DFT results

According to PBE0-D3(BJ) on r2SCAN+rVV10 geometries, the reaction Si-H + H2O → Si-OH + H2 of one molecule with one Si-H bond in silicon-rich hydrogenated amorphous silicon nitride (SiN:H) with 13% H (modelled as Si52N56H16) (at one 1.49 Å bond picked for a low transition state and for a low product, with the attacked Si bonded to 2 H and 2 N, and the leaving H to 1 Si) (remark: the glass is a bond-switching model) has a calculated Eg(Γ) before the molecule arrives of 3.99 eV, a calculated reactant-state energy gap of the cell at the Gamma point (molecule alongside) of 3.96 eV, a calculated band gap Eg at Γ for the transition structure of 4.03 eV and a calculated cell bandgap at the Γ point after the reaction of 3.99 eV.

According to r2SCAN+rVV10, a supported Au5 cluster on the bare (10-10) facet of ZnO in the wurtzite (B4) structure (best structure from the search, no reaction with the substrate) (remark: this method missed its lab check; a larger cell may hold a lower, longer shape) has a cluster binding energy per atom vs. separated adatoms on the surface (positive = bound) of 0.98 eV, an adatom detachment energy (one atom, final state an isolated adatom) of 0.79 eV, an E_f/atom, referenced to the bulk metal of 1.07 eV, an average binding energy per atom of the supported cluster, free-atom reference (positive = bound) of 2.75 eV and an energy required to break up into separate 3- and 2-atom clusters on the surface of 0.85 eV.

According to HSE06 on r2SCAN geometries, an O atom (bonded to 2 In and 2 Ga at 1.88 to 2.63 Å) in amorphous indium gallium zinc oxide with an atomic ratio of In:Ga:Zn = 4:1:1 (non-defective cell, melt-quench realization 2) (remark: such values missed their lab check; a learned potential made the glass) has an oxygen-17 quadrupolar coupling C_Q of 4.18 MHz.

According to HSE, V_O near the interfaces of a HfO2/SiO2 bilayer on Si(110) (1.9 Å into the amorphous SiO2 from interface 1, the upper (110) face of Si against SiO2, total charge 0, reaction: Si-Si + H2 → Si-H + H-Si) (remark: one path at one site in one model; not checked against measurements) has a ΔEIS vs. neutral site + H2(g) of 0.49 eV, a transition-state energy relative to the isolated neutral site and gas-phase H2 of 2.30 eV and an EFS − E(site⁰) − E(H2, gas) of 0.00 eV.

At the ωB97M-V//r2SCAN+rVV10 level, the reaction O-H* + Hf(NEtMe)4 → O-Hf(NEtMe)3* + HNEtMe (Hf(NEtMe)4 = tetrakis(ethylmethylamido)hafnium) at a full inhibitor layer of (dimethylamino)trimethylsilane (bound by SiMe3(NMe2) + H* → SiC3H9* + C2H7N; 2.8 per nm²) on amorphous SiO2 with 4.1 OH/nm² (cell footprint 1.45 nm²) (remark: not checked against measurements; one patch of a glass that a learned potential made; the slab has a lower form) shows a final-state energy with products adsorbed, relative to reactants at infinite separation of 0.28 eV.

At the harmonic transition-state theory on rev-vdW-DF2 level, the O-transfer step from adsorbed MoO(CH3)Cl to the Mo(110) surface, MoO(CH3)Cl* → Mo(CH3)Cl* + O* (remark: this method missed its lab check on barriers) shows a log10(k1/s⁻¹), forward step, T = 200 °C of 10.2, a log10(k1/s⁻¹), forward step, T = 300 °C of 10.8, a log10(k1/s⁻¹), forward step, T = 400 °C of 11.2 and a log10 of the reverse rate constant in s⁻¹ at 300 °C, per site at unit coverages of 4.2.

According to r2SCAN+rVV10, the reaction Hf(NMe2)4 → C8H23HfN4* + H* (by C-H scission; Hf(NMe2)4 = tetrakis(dimethylamido)hafnium) at a full inhibitor layer of methanethiol (bound by MeSH → CH3S* + ½ H2; 8.1 per nm²) on bare W(110) (1.48 nm² cell) has a reacting C···H separation at the transition state of 1.79 angstrom, a reacting H···W separation at the transition state of 1.96 angstrom and a reacting C···W separation at the transition state of 3.39 angstrom.

According to ωB97X-D3(BJ), the product complex of the gas-phase ligand exchange Al(N(CH3)2)3 + AlH3 → AlH(N(CH3)2)2 + AlH2(N(CH3)2) (total electron spin 0) has a r(Al–N) of the scissile bond of 1.97 angstrom, a Mayer bond order of the reaction's scissile Al–N bond of 0.64, a r(Al–H) of the scissile bond of 3.96 angstrom, a Mayer bond order of the reaction's scissile Al–H bond of 0.00, an Al–H distance (bond formed in the reaction) of 1.59 angstrom and a Mayer bond index of the Al-H bond that the reaction creates of 0.99.

At the vdW-DF2 level, the SiH4 adsorption complex on clean Ta(110) (coverage 0.81 per nm², reacted: split into SiH (on Ta) and 3 × H (on Ta), 3 Si-H bonds opened) (remark: the same calculation in r2SCAN+rVV10 missed its lab check) shows an energy change on reactive adsorption of the gas-phase molecule (negative if exothermic) of -2.77 eV.

At the rev-vdW-DF2 level, the reaction CHCHCHCHC* → CHCHCHC* + CH* on Si-terminated TiSi(210) (axes b < c < a) (remark: this method missed its lab check; the barrier may be too low, as DFT didn't follow the whole path) shows an activation energy from the adsorbed reactant of 1.21 eV.

According to harmonic transition-state theory on optB88-vdW//rev-vdW-DF2, *(CH3)3CNH2 → *(CH3)3CNH + *H on the N/Ti-terminated TiN(100) facet (remark: the same calculation in rev-vdW-DF2 missed its lab check on barriers) has a log10(k1/s⁻¹), forward step, T = 200 °C of 2.6, a log10(k1/s⁻¹), forward step, T = 300 °C of 4.3, a log10(k1/s⁻¹), forward step, T = 400 °C of 5.5, a log10 of the reverse rate constant in s⁻¹ at 300 °C, per site at unit coverages of 7.6 and a common logarithm of the reaction probability per molecule striking the surface from the gas at 300 °C of -3.0.

At the optB88-vdW//rev-vdW-DF2 level, CO adsorbed on Ir(111) (remark: the same calculation in rev-vdW-DF2 missed its lab check on binding energies) shows a harmonic free energy of adsorption at 10 Pa and 200 °C of -0.96 eV, a harmonic free energy of adsorption at 10 Pa and 300 °C of -0.73 eV and a harmonic free energy of adsorption at 10 Pa and 400 °C of -0.50 eV.

At the ωB97M-V//ωB97X-D3(BJ) level, the gas-phase dissociation Hf(NMe2)2(OEt)⁺ → Hf(NMe2)2⁺ + OEt (remark: not checked against measurements; a structure keeps a stray imaginary mode) shows a dissociation energy (T = 0 K) of 5.29 eV.

At the r²SCAN level, an In atom (bonded to 6 O; 2.75 Å from the defect) at an O vacancy (charge 0; the missing O was bonded to 3 In and 1 Ga; nearest metals Ga at 1.7 Å, In at 2.0 Å, In at 2.5 Å, In at 2.7 Å and In at 3.2 Å) in amorphous In-Ga oxide (In:Ga = 1:1) (remark: such values missed their lab check, which had only other elements; a learned potential made the glass; it may ionize in a larger cell) shows a quadrupole coupling constant C_Q of ¹¹⁵In of -191 MHz and a ηQ of 0.30.

At the transition-state theory on ωB97M-V//r2SCAN+rVV10 level, the etch step *AsH + HCl(g) → Cl (on 2 Ga) + *AsH-H (HCl splitting its H-Cl bond) on GaAs(100)-(2×2), ending in As dimers with one H each (simulation cell with a 1.28 nm² cross-section parallel to the surface) (remark: not checked against measurements) shows a log10 of the reaction rate per free site (s⁻¹) from the gas at 1 Torr and 25 °C of -9.5, a log10 of the reaction rate per free site (s⁻¹) from the gas at 1 Torr and 250 °C of -4.0, a log10 of the reaction rate per free site (s⁻¹) from the gas at 1 Torr and 600 °C of -1.0, a log10 of the first-order rate constant in s⁻¹ for reaction of the adsorbed reactant at 25 °C of -5.2, a log10 of the first-order rate constant in s⁻¹ for reaction of the adsorbed reactant at 250 °C of 2.3 and a log10 of the first-order rate constant in s⁻¹ for reaction of the adsorbed reactant at 600 °C of 6.3.

At the ωB97M-V//ωB97X-D3(BJ) level, the gas-phase electron-impact dissociative ionization GeO(OH)2 + e⁻ → O⁺ + Ge(OH)2 + 2e⁻ (remark: not checked against measurements) shows a 0 K thermochemical limit for the reaction of 17.11 eV.

At the r2SCAN-D4//ωB97X-D3(BJ) level, the formation of the HfCl(NH2)⁺/Cl⁻ ion pair in electron collisions with free HfCl2(NH2) molecules (remark: not checked against measurements) shows a 0 K thermochemical limit for the reaction of 8.62 eV.

According to r2SCAN+rVV10 with HSE06 band edges, chlorine in an interstitial position (Cl_i) in CdI2-type HfS2 (remark: a lower state may be missing) has a lowest stable defect charge state of -1 e.

At the optB88-vdW//rev-vdW-DF2 level, the decomposition of surface-bound O2 to 2 surface-bound oxygen atoms on Ru(0001) already carrying 5.9 O per nm² (1.02 nm² of surface per periodic cell) (remark: not checked against measurements) shows a reaction energy at infinite separation of the adsorbed species of -2.78 eV.

According to r2SCAN+rVV10, wurtzite-type AlN with lutetium substituted on 16.7% of the cation sites ((0001) film, equibiaxial strain 0%, one SQS realization, cell contents Al40Lu8N48) has an average Bader charge of Al of 2.49 e, an average Bader charge of Lu of 1.93 e and an average Bader charge of N of -2.40 e.

According to scalar-relativistic CCSD(T), the isolated neutral Fe–Xe diatomic system (lowest potential curve found, separated-atom asymptote set to zero) (remark: not checked against measurements) has an interaction energy at a separation of 0.5 Å of 2116.8 eV, an interaction energy at a separation of 0.6 Å of 1141.9 eV, an interaction energy at a separation of 0.7 Å of 670.8 eV, an interaction energy at a separation of 0.8 Å of 419.3 eV, an interaction energy at a separation of 0.9 Å of 265.6 eV and an interaction energy at a separation of 1 Å of 166.5 eV.

At the r2SCAN+rVV10 level, a gain peak (mostly the bend of CH bonded to two C; the 2nd highest in wavenumber of 3 such) in the infrared difference spectrum (after less before, reacting groups only, field normal to the surface, 20 cm-1 line width) of the step OH* + aniline → NHPh* + H2O on hydroxylated monoclinic HfO2(-111), with 2.3 terminal OH and 2.3 bridging OH per nm² (1.3 nm² cell) (remark: such values missed their lab check in r2SCAN+rVV10; the product may have lower forms) shows a harmonic vibrational frequency of 1475 cm⁻¹.

According to ωB97X-D3(BJ), gaseous SiF3(NEtMe)⁺ (doublet, cation of: (ethylmethylamino)trifluorosilane) has a ZPE of 3.277 eV.

According to LAK on r2SCAN geometries, an In atom (bonded to 5 O at 2.04 to 2.33 Å) in a-InGaZnO4 (non-defective cell, melt-quench realization 6) (remark: such values missed their lab check, which had only other elements; a learned potential made the glass) has a quadrupole coupling constant C_Q of ¹¹⁵In of 292 MHz.

According to RPBE//rev-vdW-DF2, *C2H6 → *C2H5 + *H on the Al/Rh-terminated RhAl(110) facet has a transition-state energy relative to the gas-phase reactant of 1.19 eV.

According to PBE0-D3(BJ) on r2SCAN+rVV10 geometries, one NO molecule in carbon-bridged OSG (SiCOH) with bridging CH2:O = 1:3 (model Si32C16O48H32) (most stable site in a single supercell, center 3.08 Å from the nearest unperturbed host atom, shortest guest–host distance d(N–O) = 2.88 Å) (remark: not checked against measurements; the glass is a bond-switching model; the search can miss sites where the gas takes an electron or reacts) has a solution energy E_sol (gas-phase reference, negative = bound) of -0.25 eV.

At the r2SCAN+rVV10 level, atomic S adsorbed on bare CoSi2(111), ending in a Si-Co-Si trilayer (surface concentration 0.91E14 cm-2) (remark: a bond of the surface opens) shows a substrate deformation energy E_def,sub of 0.60 eV, an interaction energy of the strained adsorbate and surface in the distortion/interaction analysis of -5.51 eV, a nonlocal dispersion component of E_ads of -0.22 eV, an adsorption-induced change in zero-point energy of 0.04 eV and a harmonic wavenumber of the highest-frequency adsorbate mode of 369 cm⁻¹.

At the rev-vdW-DF2 level, decomposition of surface-bound SiI3 to SiI2* and I* on Ru/Si-terminated CsCl-type RuSi (110) (remark: not checked against measurements) shows a reaction energy at infinite separation of the adsorbed species of 0.02 eV.

According to HSE06-D3(BJ)//r2SCAN+rVV10, the etch step (*Si)2GeCl2 + Cl(g) → (*Si)GeCl3 + *Si• (Cl• breaking the Ge-Si back bond, from the Ge side; once the site has reacted with 1 Cl2) on Si0.5Ge0.5(100)-(2×1), with one Cl on each dimer atom (at a site where one Ge atom starts bonded to Cl at 2.14, Cl at 2.24, Si at 2.37, Si at 2.46 Å, 1.22 nm² cell) (remark: not checked against measurements; includes the strain of a crowded layer; its electronic state is in doubt; one random arrangement of the alloy; without the halogen atom's spin-orbit coupling) has a ΔE_rxn (separated reactants → product, most favourable site found) of -2.20 eV.

According to rev-vdW-DF2//r2SCAN+rVV10, the reaction Zn* + 2 F* + 2 Hhfac(g) → Zn(hfac)2(g) + 2 HF(g) at the added Zn atom (originally bonded to 5 F) on ZnF2(110) plus one ZnF2 unit (simulation cell with a 1.65 nm² cross-section parallel to the surface) (remark: r2SCAN+rVV10 missed its lab check on which materials etch; a structure isn't fully relaxed) has a ΔE_rxn per atom removed (overall reaction) of 0.78 eV.

According to GGA-PBEsol, tetragonal (P42/nmc) Hf0.5Zr0.5O2 with Y on 12.5% of the cation sites, Ti on 6.25% of the cation sites and compensating vacancies on 3.12% of the O sites (stress-free, one quasi-random Hf13Zr13Y4Ti2O62 cell) (remark: not checked against measurements; the tetragonal cell is distorted, and is tetragonal only on average) has a direction-averaged optical permittivity of 5.23.

According to HSE, an O vacancy with 2 neighboring O replaced by 2 N, near the a-HfO2/a-InGa3Zn2O8 interface (a-HfO2 side of interface 1, d = 0.2 Å) (remark: one site in one model) has a total spin magnetisation in charge state +1 of 1 μB and a largest atomic Hirshfeld spin population, on N, charge state +1 of 0.75 μB.